First-principles data

Q: What does optB88-vdW on rev-vdW-DF2 geometries give for an ordered monolayer of the phosphonic acid C11H23O3P (R-PO(OH)2 → RPO3H* + ½ H2, R = undec-10-enyl) on clean Cu(100) (surface density 5.26 molecules per nm², 2 in each cell) (remark: not checked against measurements; noisy by about 0.05 eV)?
A: The work function of the bare surface is 4.83 eV.

Q: What does DFT (r2SCAN) give for an O atom (bonded to 1 Ga and 3 Zn; 3.61 Å from the defect) at interstitial H (charge +1; as a hydroxyl; nearest metals Zn at 2.4 Å, Zn at 2.5 Å, Zn at 2.6 Å, Zn at 2.8 Å and Zn at 2.8 Å) in a-Ga-Zn-O (cation ratio Ga:Zn = 1:5) (remark: such values missed their lab check; a learned potential made the glass)?
A: The nuclear quadrupole coupling constant C_Q of ¹⁷O is -1.93 MHz and the electric field gradient asymmetry parameter is 0.32.

Q: What does PBEsol on rescaled r2SCAN geometries give for F bound to the Nb vacancy in NbB2 (niobium diboride) (P6/mmm) (remark: not checked against measurements; the real crystal is probably full of vacancies, unlike this ideal one)?
A: The log₁₀ c_v for 50% F trapping at 100 °C (c_v in vacancies per host atom) is -49.7, the log₁₀ c_v for 50% F trapping at 400 °C (c_v in vacancies per host atom) is -28.0 and the log₁₀ c_v for 50% F trapping at 800 °C (c_v in vacancies per host atom) is -17.9.

Q: What does HSE06 ΔSCF give for an O atom (bonded to 2 Si at 1.65 to 1.67 Å with an angle of 143°; 2.4 Å from the defect's centre; 0.4 Å into the Si from the interface) at interstitial H (charge 0; spin moment 1 μB; at the interface) in a stack of Si4O5N2 on Si(001) (remark: atoms' shifts narrowly missed their lab check; one small model of the interface; the mean of any spin-split line; atoms move off their sites; includes this model's interface dipole)?
A: The O 1s binding energy shift relative to the average inside the defect-free amorphous Si4O5N2 is -0.45 eV.